Crystal  Case  Functional  Remark  Result
α-quartz SiO<sub>2</sub>(0001) with a geminal silanol density of 9.7 nm⁻²  etch step (*O)Si(OH)3 + H2O(g) → *OH + Si(OH)4(g) (H2O breaking the last Si-O back bond; once the site has reacted with 1 H2O), 1.44 nm² supercell  HSE06-D3(BJ)//r2SCAN+rVV10 with a ωB97M-V cluster correction  not checked against measurements  reactant adsorption energy (negative if bound) -0.64 eV; reaction energy from separated reactants to separated products 1.11 eV; final-state energy relative to the separated reactants (products still adsorbed) -0.33 eV
H-passivated Si(100)-(2×1), each dimer atom bonded to one H  reaction Si-H* + SiCl4 → Si-SiCl3* + HCl (ligand exchange on a hydrogen-ended surface), surface cell area 1.18 nm²  RPBE//r2SCAN+rVV10  not checked against measurements  adsorption energy before reaction (negative if bound) 0.28 eV; reaction energy from separated reactants to separated products 0.82 eV; reaction energy excluding product desorption (separated reactants to adsorbed products) 0.87 eV; desorption energy of the gaseous product -0.05 eV